First-principles data

Q: What does r2SCAN-D4//ωB97X-D3(BJ) give for O atom loss from gaseous CoOCl$_{2}$ to form CoCl$_{2}$ (remark: not checked against measurements)?
A: The 0 K bond dissociation energy is 2.88 eV.

Q: What does r2SCAN+rVV10 give for adsorbed Cl$_{2}$ on clean GaN(10$\bar{1}$0) (coverage 1.01 per nm², reacted: split into Cl (on N) and Cl (on Ga), 1 Cl-Cl bond opened) (remark: not checked against measurements; other products may be lower)?
A: The reactive adsorption energy relative to the gas-phase molecule (negative = exothermic) is -3.25 eV.

Task: estimate the ωB97M-V/SMD//B3LYP-D4 result for the aqueous cleavage of the Si-N bond of Si(OH)3-NHSiH3 (a cluster model of silicon nitride) by H3PO4 with H3O⁺ (3 further explicit waters, etchant at 1 mol/L, its parts already together, associative path) (remark: this method missed its lab check; the change with temperature is unreliable; ωB97M-V's Si-N barriers are far below those from measured etch rates).
Answer: ΔG‡ at 80 °C (maximum rise in G from the reactants or any prior minimum) 43.7 kJ mol⁻¹, log₁₀(k$_{TST}$/s⁻¹) per bond (80 °C, [preassociated etchant] = 1 M) 6.4, ΔG‡ at 160 °C (maximum rise in G from the reactants or any prior minimum) 60.7 kJ mol⁻¹ and log₁₀(k$_{TST}$/s⁻¹) per bond (160 °C, [preassociated etchant] = 1 M) 5.6

Task: estimate the r2SCAN result for an O atom (bonded to 1 In and 2 Ga; 3.37 Å from the defect) at an O vacancy (charge 0; the missing O was bonded to 3 In and 1 Ga; nearest metals In at 1.6 Å, In at 2.2 Å, In at 2.5 Å, Ga at 2.6 Å and Zn at 3.4 Å) in low-density amorphous InGaZnO$_{4}$ (4.75 g/cm³) (remark: such values missed their lab check; a learned potential made the glass).
Answer: C_Q(¹⁷O) 3.90 MHz and quadrupolar asymmetry parameter η$_{Q}$ 0.62

Task: estimate the rev-vdW-DF2 result for the reaction TiCpNCl* → TiCpCl* + N* on N/Ti-terminated TiN(100) (remark: this method missed its lab check).
Answer: energy barrier for the surface reaction from the adsorbed initial state 2.51 eV

Q: What does HSE06 give for Ni$_{4}$Hf$_{3}$Ge$_{4}$ (Immm) (r2SCAN-optimized geometry with lattice parameters a < b < c)?
A: The Sharvin conductance per unit area through the (111) plane is 0.243 ×10¹⁵ S/m².

Task: estimate the RPBE on rescaled rev-vdW-DF2 geometries result for a layer of atomic O on the Al/Sc-terminated Al3Sc(111) surface (4.6 oxygen atoms per square nanometer) (remark: the same calculation in rev-vdW-DF2 missed its lab check on pure metals).
Answer: mean adsorption energy per O atom (O taken from gaseous H2O minus H2, negative if exothermic) -1.89 eV

Task: estimate the HSE06 result for an In atom occupying a Zn lattice site in SnZn$_{2}$O$_{4}$ (P4$_{1}$22) (lattice site of multiplicity 4 and Wyckoff letter a, bonded to 6 O, bond lengths averaging 2.13 Å) (remark: a further charge may be stable; this method missed its lab check).
Answer: highest stable charge state 1 e and lowest stable charge state q 0.00 e

Task: estimate the B2GP-PLYP-D3(BJ)//ωB97X-D3(BJ) result for gaseous MoCl3(OMe)⁻ (quartet, anion of: trichloro(methoxo)molybdenum) (remark: the doublet is spin-contaminated, so the true gap may differ much).
Answer: E$_{el}$(doublet) − E$_{el}$(quartet) 0.52 eV

Task: estimate the r2SCAN+rVV10 result for the 2D heterojunction of monolayer GaSe and polar α-In$_{2}$Se$_{3}$-structured monolayer Ga$_{2}$Se$_{3}$ ((1×1)/(1×1) heterostructure, polar layer lattice-matched by strain, upon switching its polarization from away from to toward GaSe) (remark: not checked against measurements).
Answer: energy difference per unit area (final minus initial) 0.79 meV Å⁻², electrostatic potential step change, top minus bottom vacuum 2.522 V, change in the valence band discontinuity ΔE$_{v}$ (GaSe minus polar layer) -1.200 eV and change in the mean on-site electrostatic potential of GaSe referenced to that of the polar layer 1.229 V

Q: What does scalar-relativistic LDA give for the isolated neutral Ge–Br diatomic system (zero of energy at infinitely separated atoms, lowest electronic state obtained) (remark: not checked against measurements)?
A: The energy relative to the separated atoms at R = 0.6 Å is 1007.0 eV, the energy relative to the separated atoms at R = 0.7 Å is 562.9 eV, the energy relative to the separated atoms at R = 0.8 Å is 322.3 eV, the energy relative to the separated atoms at R = 0.9 Å is 194.6 eV, the energy relative to the separated atoms at R = 1 Å is 122.4 eV and the energy relative to the separated atoms at R = 1.1 Å is 78.62 eV.

Q: What does one-shot HSE06 on r2SCAN+rVV10 orbitals and geometries give for a freestanding anatase-phase (I41/amd) TiO$_{2}$ nanosheet with (112) faces and 6 cation layers (clean surface) (remark: not checked against measurements; these methods wrongly put other TiO2 phases below rutile)?
A: The total energy minus that of the bulk rutile (P42/mnm) phase is 169.9 meV per cation and the E$_{bulk}$(parent crystal) − E$_{bulk}$(rutile, P42/mnm) is -90.5 meV per cation.